At the BLYP level, Mo$_{3}$Nb in Immm, No. 71 (at 8 GPa) shows a density of states N(E) averaged over approximately E$_{F}$ ± 0.2 eV of 0.551 states/eV per atom and an average Fermi velocity of 7.243 10⁵ m/s.